{"formula": "amorphous In-Zn-O with In:Zn = 1:5", "case": "O atom (bonded to 4 Zn; 3.96 Å from the defect) at an O vacancy holding one H (charge -1; as H on metal; the missing O was bonded to 4 Zn; nearest metals Zn at 1.8 Å, Zn at 1.9 Å, Zn at 2.2 Å, Zn at 2.8 Å and Zn at 3.4 Å)", "xc": "LAK on r²SCAN geometries", "remark": "such values missed their lab check; a learned potential made the glass; it may ionize in a larger cell; metals trap two of the electrons, and in HSE06 such forms are almost never as stable as charge +1", "C_Q(¹⁷O) [MHz]": -1.95}
{"formula": "a-InGaZnO (In:Ga:Zn = 4:2:3)", "case": "O atom (bonded to 1 In, 1 Ga and 1 Zn; 2.83 Å from the defect) at interstitial H (charge -1; as H on metal; nearest metals In at 1.8 Å, Ga at 2.3 Å, Ga at 2.7 Å, Zn at 2.8 Å and Zn at 3.0 Å)", "xc": "HSE06 on r²SCAN geometries", "remark": "such values missed their lab check; a learned potential made the glass; usually not the lowest form at this charge", "C_Q(¹⁷O) [MHz]": 5.28}
{"formula": "amorphous InGaZnO4 of low density (5.24 g/cm³)", "case": "O atom (bonded to 2 Ga and 1 Zn; 3.91 Å from the defect) at interstitial H (charge +1; as a hydroxyl; nearest metals Zn at 2.5 Å, In at 2.7 Å, Ga at 3.2 Å, Ga at 3.4 Å and Zn at 3.5 Å)", "xc": "r2SCAN meta-GGA", "remark": "such values missed their lab check; a learned potential made the glass", "C_Q(¹⁷O) [MHz]": 6.01, "asymmetry parameter η of the electric field gradient tensor": 0.24}
{"formula": "a-InGaZnO (In:Ga:Zn = 5:1:6)", "case": "O atom (bonded to 2 In, 1 Ga and 1 Zn; 3.13 Å from the defect) at interstitial H (charge -1; as a hydroxyl; nearest metals Zn at 2.4 Å, Zn at 2.5 Å, In at 2.6 Å, In at 2.6 Å and In at 3.1 Å)", "xc": "r2SCAN meta-GGA", "remark": "such values missed their lab check; a learned potential made the glass; it may ionize in a larger cell; metals trap two of the electrons, and in HSE06 such forms are almost never as stable as charge +1; includes a lasting rearrangement of the glass", "C_Q(¹⁷O) [MHz]": 2.33, "asymmetry parameter η of the electric field gradient tensor": 0.86}
{"formula": "amorphous In-Ga-O with In:Ga = 1:2", "case": "O atom (bonded to 3 Ga; 3.47 Å from the defect) at an O vacancy holding two H (charge +2; as one H on metal and a hydroxyl; the missing O was bonded to 4 Ga; nearest metals Ga at 1.8 Å, Ga at 2.0 Å, Ga at 2.2 Å, Ga at 2.2 Å and Ga at 3.3 Å)", "xc": "HSE06 on r²SCAN geometries", "remark": "such values missed their lab check; a learned potential made the glass", "C_Q(¹⁷O) [MHz]": 6.04}
{"formula": "amorphous In-Ga-O with In:Ga = 3:1", "case": "O atom (bonded to 4 In; 3.71 Å from the defect) at an O vacancy holding one H (charge +1; as H on metal; the missing O was bonded to 3 In and 1 Ga; nearest metals Ga at 1.7 Å, In at 2.2 Å, In at 2.5 Å, Ga at 3.3 Å and In at 3.4 Å)", "xc": "r2SCAN meta-GGA", "remark": "such values missed their lab check; a learned potential made the glass", "C_Q(¹⁷O) [MHz]": -2.51, "asymmetry parameter η of the electric field gradient tensor": 0.45}
{"formula": "amorphous In-Zn-O with In:Zn = 1:1", "case": "O atom (bonded to 3 In and 1 Zn; 2.81 Å from the defect) at an O vacancy (charge 0; the missing O was bonded to 3 In and 1 Zn; nearest metals Zn at 1.8 Å, In at 2.0 Å, In at 2.5 Å, In at 2.7 Å and Zn at 2.8 Å)", "xc": "HSE06 on r²SCAN geometries", "remark": "such values missed their lab check; a learned potential made the glass", "C_Q(¹⁷O) [MHz]": 3.38}
{"formula": "amorphous Ga-Zn oxide (Ga:Zn = 1:5)", "case": "O atom (bonded to 4 Zn at 1.93 to 2.05 Å) (the lower in coupling of 2 such), defect-free, quenched sample 2", "xc": "r²SCAN with semicore states", "remark": "such values missed their lab check; a learned potential made the glass", "C_Q(¹⁷O) [MHz]": -2.69}
{"formula": "amorphous In-Zn-O with In:Zn = 1:3", "case": "O atom (of a hydroxyl; neighbours Zn at 1.95 Å (which has 4 O), In at 2.21 Å (6 O), In at 2.21 Å (5 O); H at 1.060 Å; 1.06 Å from the defect) at interstitial H (charge -1; as a hydroxyl; nearest metals Zn at 2.2 Å, In at 2.4 Å, Zn at 2.5 Å, In at 2.6 Å and Zn at 2.6 Å)", "xc": "HSE06 on r²SCAN geometries", "remark": "such values missed their lab check; a learned potential made the glass; it may ionize in a larger cell; metals trap two of the electrons, and in HSE06 such forms are almost never as stable as charge +1; includes a lasting rearrangement of the glass; the sign means little, as η is near 1", "C_Q(¹⁷O) [MHz]": 2.01, "asymmetry parameter η of the electric field gradient tensor": 0.92}
{"formula": "amorphous In-Ga-Zn oxide (In:Ga:Zn = 1:2:1)", "case": "O atom (bonded to 2 In and 1 Ga; 2.95 Å from the defect) at an O vacancy (charge +2; the missing O was bonded to 2 In and 1 Ga; nearest metals Ga at 2.0 Å, In at 2.0 Å, In at 2.9 Å, In at 3.4 Å and Ga at 3.5 Å)", "xc": "HSE06 on r²SCAN geometries", "remark": "such values missed their lab check; a learned potential made the glass; includes a lasting rearrangement of the glass", "C_Q(¹⁷O) [MHz]": 4.79}
{"formula": "a-InGaZnO (In:Ga:Zn = 1:3:2)", "case": "O atom (bonded to 1 In and 2 Ga at 1.85 to 2.17 Å), quenched sample no. 1, free of defects", "xc": "HSE06 on r²SCAN geometries", "remark": "such values missed their lab check; a learned potential made the glass", "C_Q(¹⁷O) [MHz]": 5.22}
{"formula": "a-InGaZnO (In:Ga:Zn = 1:1:2)", "case": "O atom (bonded to 2 In and 2 Zn; 3.18 Å from the defect) at interstitial H (charge -1; as a hydroxyl; nearest metals Zn at 2.4 Å, Ga at 2.6 Å, Ga at 2.7 Å, Zn at 3.0 Å and Ga at 3.0 Å)", "xc": "LAK on r²SCAN geometries", "remark": "such values missed their lab check; a learned potential made the glass; metals trap two of the electrons, and in HSE06 such forms are almost never as stable as charge +1; the sign means little, as η is near 1", "C_Q(¹⁷O) [MHz]": -2.09}